First-principles data

According to GGA-PBEsol, La3N4Y in Pm-3m, #221 (remark: doubtful: the cell and its end members may not have kept one structure) has an enthalpy of mixing ΔH_mix from the Fm-3m end members LaN and YN of 59.42 meV atom⁻¹.